Simulation summary

At the vdW-DF-cx level, Sr2ZnGe3 (strontium zinc germanide) (#8) shows a DOS within ~0.2 eV of EF of 0.197 states/eV per atom.

At the GGA-PBEsol level, intermetallic HfMo (#67) (at the lattice parameters of TiMo) shows a DOS within ~0.2 eV of EF of 0.994 states/eV per atom and a Fermi-surface average of vF of 4.438 10⁵ m/s.

At the r2SCAN+SOC level, Nb2Hf2CN2 (#44) shows a DOS within ~0.2 eV of EF of 0.352 states/eV per atom.

At the r²SCAN level, B19 IrMo (-3% axial strain in the [001] direction) shows a DOS within ~0.2 eV of EF of 0.620 states/eV per atom, a Fermi-surface average of vF of 6.191 10⁵ m/s and a uniaxial stress (+ tensile, − compressive) of -16.35 GPa.

At the AM05 level, B2 PtAl (Pm-3m) shows a DOS within ~0.2 eV of EF of 0.329 states/eV per atom and a Fermi-surface average of vF of 10.20 10⁵ m/s.

At the optB88-vdW level, fluorite-type Sn2Pt ((110) biaxial strain, ε = -1.2%) shows a DOS within ~0.2 eV of EF of 0.384 states/eV per atom, a Fermi-surface average of vF of 8.651 10⁵ m/s, an energy difference ΔE with respect to the unstrained lattice of 2.443 meV per atom and an average in-plane stress (tensile positive) of -1.338 GPa.

At the r²SCAN level, ditantalum silicide (#140) ((001) biaxial strain, ε∥ = +3%, ε⊥ = 0) shows a DOS within ~0.2 eV of EF of 0.500 states/eV per atom, an energy difference ΔE with respect to the unstrained lattice of 45.31 meV per atom and an average in-plane stress (tensile positive) of 14.14 GPa.

At the r2SCAN+rVV10 level, Mo2O2IBr3 (P1) (remark: doubtful) shows a DOS within ~0.2 eV of EF of 0.319 states/eV per atom and a maximum site-projected spin moment of 0.818 μB.

According to r²SCAN, WMo2Al (P42/mmc) has a DOS within ~0.2 eV of EF of 0.425 states/eV per atom.

At the r²SCAN level, LaAuN (lanthanum gold nitride) (#129) shows a DOS within ~0.2 eV of EF of 0.278 states/eV per atom, a directionally averaged bare plasma frequency of 3.965 eV, a ħω_p,ab of 3.898 eV, a ħω_p,c of 4.095 eV, a direction-averaged ρλ of 22.15 10⁻¹⁶ Ω m² and a basal-plane ρλ of 25.54 10⁻¹⁶ Ω m².

At the GGA-PBEsol level, LaCo2Sn2B (P4/mmm) (remark: doubtful: it relaxed to a cell whose proportions differ from the given one's by over 8%) shows a DOS within ~0.2 eV of EF of 0.783 states/eV per atom, a spin polarisation near the Fermi level of -53.71 %, a Hill-averaged shear modulus GH of 62.54 GPa, an E_VRH of 160.4 GPa, a C11 of 242.0 GPa and a C12 of 75.43 GPa.

At the HSE level, intermetallic NbPd3Zn2 (#123) shows a DOS within ~0.2 eV of EF of 0.309 states/eV per atom.